Crystal, Theory, Remark, Static dielectric constant
amorphous In0.75Sn0.25O1.625, DFT-r2SCAN, a learned potential made the glass, 16.268
amorphous Se40Ge28Si24As8, DFT-r2SCAN, a learned potential made the glass, 13.719
amorphous Al2O3-La2O3-ZrO2 (molar ratio 55:25.2:19.8), DFT-r2SCAN, a learned potential made the glass, 14.357
amorphous Hf0.37Si0.37Zr0.26O1.83N0.12, DFT-r2SCAN, a learned potential made the glass, 13.975
amorphous Si0.53Al0.4Ba0.07O1.48N0.16, DFT-r2SCAN, a learned potential made the glass, 6.741
amorphous Al2O3-In2O3-SnO2 (molar ratio 28.9:27.3:43.8), DFT-r2SCAN, a learned potential made the glass, 13.188
amorphous Nb2O5-ZrO2-La2O3 (molar ratio 61.2:34.7:4.1), DFT-r2SCAN, a learned potential made the glass, 20.736
amorphous SiO2-ZnO (molar ratio 69:31), DFT-r2SCAN, a learned potential made the glass, 6.120
amorphous In2O3-SnO2-Ga2O3-ZnO (molar ratio 56.7:23.3:10:10), DFT-r2SCAN, a learned potential made the glass, 14.844
amorphous Se40Sb39Te21, r2SCAN+rVV10, a learned potential made the glass, 42.1
amorphous B2O3-SiO2 (molar ratio 48.1:51.9), DFT-r2SCAN, a learned potential made the glass, 3.405
amorphous Se40Si28Ge19S13, DFT-r2SCAN, a learned potential made the glass, 9.598
amorphous Si0.93B0.07O1.13N0.56, DFT-r2SCAN, a learned potential made the glass, 5.077
amorphous Al68P14Si11B7 oxide, DFT-r2SCAN, a learned potential made the glass, 6.273
amorphous In0.76Sn0.24O1.62, DFT-r2SCAN, a learned potential made the glass, 15.973
"amorphous Al2O3-La2O3 (34 mol% La2O3, balance Al2O3)", DFT-r2SCAN, a learned potential made the glass, 15.141
amorphous Sc2O3-doped La2O3 (24 mol% Sc2O3), DFT-r2SCAN, a learned potential made the glass, 26.167
amorphous Si0.66B0.23Al0.06Zr0.05O0.93N0.62, DFT-r2SCAN, a learned potential made the glass, 6.385
amorphous La2O3-HfO2 (molar ratio 35.1:64.9), DFT-r2SCAN, a learned potential made the glass, 21.357
amorphous Se65Te28As7, r2SCAN+rVV10, a learned potential made the glass, 22.9
amorphous La2O3-SrO-Al2O3-SiO2 (molar ratio 33.3:42.6:8.5:15.6), DFT-r2SCAN, a learned potential made the glass, 19.001
amorphous Hf0.57La0.43O1.05N0.49, DFT-r2SCAN, a learned potential made the glass, 24.678
amorphous Se45Sb30As18Ge7, DFT-r2SCAN, a learned potential made the glass, 21.312
amorphous ZrO2-Al2O3-La2O3 (molar ratio 67.5:24.5:7.9), DFT-r2SCAN, a learned potential made the glass, 17.765
amorphous ZnO-Ga2O3-Al2O3 (molar ratio 57.1:25.7:17.1), DFT-r2SCAN, a learned potential made the glass, 10.918
amorphous Se64Te20Ge16, DFT-r2SCAN, a learned potential made the glass, 12.383
amorphous La55Si23Al22 oxynitride with 39% N, DFT-r2SCAN, a learned potential made the glass, 19.099
amorphous Ta2O5-MgO (molar ratio 44.9:55.1), DFT-r2SCAN, a learned potential made the glass, 14.952
amorphous SiO2-P2O5-B2O3-ZrO2 (molar ratio 62.1:13.7:10.6:13.7), DFT-r2SCAN, a learned potential made the glass, 4.995
"amorphous Ta2O5-HfO2 (29.1 mol% HfO2, balance Ta2O5)", DFT-r2SCAN, a learned potential made the glass, 20.095
amorphous Al50Si24Zr20Y6 oxynitride with 31% N, DFT-r2SCAN, a learned potential made the glass, 12.550
amorphous B0.64N0.07H0.29 (density 2.025 g/cm³), DFT-r2SCAN, a learned potential made the glass, 9.680